Relaxed structures from a DFT study of the aqueous cleavage of the Si-H bond of Si(SiH3)3-H (a cluster model of silicon) by HF2⁻; 6 further explicit waters

They can include metastable forms and fragments. Learned potentials proposed many of the starting structures.

The reactants' complex (2 F, 23 H, 6 O and 4 Si atoms, charge -1, singlet), relaxed in B3LYP-D4 in a continuum of water:
35
pbc="F F F"
Si -1.768 -3.066 0.2
Si -0.078 -2.35 -1.261
Si -1.012 -1.254 -3.113
Si 1.133 -4.215 -2.009
H 0.843 -1.431 -0.545
F 2.391 3.022 1.975
F 1.233 3.969 0.245
O 0.767 1.667 -1.233
O 0.081 2.424 3.407
O -1.527 0.949 0.19
O 2.325 0.5 0.815
O -1.318 3.533 1.223
O -0.037 -0.109 2.203
H -2.671 -1.944 0.569
H -1.187 -3.634 1.445
H -2.581 -4.121 -0.461
H -1.793 -2.232 -3.917
H 0.052 -0.682 -3.98
H -1.925 -0.158 -2.698
H 2.217 -3.808 -2.943
H 1.749 -4.944 -0.867
H 0.226 -5.15 -2.725
H 1.83 3.513 1.112
H 0.929 2.544 -0.828
H -0.095 1.386 -0.852
H -0.515 2.851 2.75
H 0.972 2.623 3.05
H -2.279 0.409 -0.093
H -1.081 0.451 0.926
H 1.847 0.799 0.007
H 2.484 1.338 1.299
H -0.462 3.786 0.816
H -1.525 2.663 0.816
H 0.823 -0.038 1.727
H -0.048 0.71 2.752

The products' complex (2 F, 23 H, 6 O and 4 Si atoms, charge -1, singlet), relaxed in B3LYP-D4 in a continuum of water:
35
pbc="F F F"
Si 3.144 -0.349 -0.855
Si 1.605 1.074 -1.903
Si -0.211 0.024 -2.952
Si 1.091 3.035 -0.726
H 0.698 -4.306 -2.012
F 0.359 0.269 -0.068
F 2.496 1.656 -3.219
O 1.004 0.622 2.49
O -2.749 -1.356 3.487
O -2.838 -1.788 0.692
O -0.128 -2.307 0.391
O -2.166 0.921 0.382
O -1.645 1.217 3.12
H 4.446 -0.353 -1.583
H 2.649 -1.749 -0.818
H 3.414 0.085 0.541
H -1.492 0.682 -2.585
H -0.083 0.095 -4.436
H -0.302 -1.41 -2.578
H 1.66 4.236 -1.402
H -0.379 3.234 -0.627
H 1.646 2.994 0.653
H 0.819 0.503 1.526
H 1.582 1.399 2.533
H -0.679 1.046 3.019
H -2.356 -0.455 3.457
H -2.826 -1.597 2.537
H -1.912 -2.097 0.55
H -2.775 -0.827 0.499
H 0.145 -2.809 -0.393
H 0.102 -1.369 0.183
H -2.47 1.565 -0.274
H -1.221 0.731 0.15
H -1.953 1.258 2.189
H 1.324 -3.874 -1.967

An intermediate (2 F, 23 H, 6 O and 4 Si atoms, charge -1, singlet), relaxed in B3LYP-D4 in a continuum of water:
35
pbc="F F F"
Si -1.31 -1.136 0.87
Si -0.453 -1.562 -1.266
Si -1.457 -3.284 -2.491
Si 1.193 -3.141 -0.309
H 0.662 -0.769 -1.862
F -1.608 -0.246 -2.036
F -2.799 2.795 0.379
O 2.898 0.755 -1.139
O -1.383 2.257 -1.417
O 2.643 0.215 1.542
O -1.601 2.397 2.731
O 1.078 2.807 -0.639
O 1.031 2.396 2.102
H -1.575 -2.44 1.546
H -0.308 -0.424 1.71
H -2.571 -0.346 0.935
H -2.038 -4.277 -1.543
H -2.55 -2.88 -3.423
H -0.446 -4.019 -3.306
H 2.308 -3.489 -1.255
H 1.915 -2.615 0.903
H 0.681 -4.476 0.151
H -2.126 2.525 -0.473
H 2.352 0.101 -1.605
H 2.847 0.485 -0.188
H -0.429 2.429 -1.141
H -1.456 1.289 -1.653
H 2.013 0.923 1.813
H 2.156 -0.618 1.646
H -2.079 2.512 1.874
H -1.903 1.542 3.075
H 1.728 2.119 -0.917
H 1.066 2.735 0.345
H 0.075 2.372 2.376
H 1.449 3.065 2.665
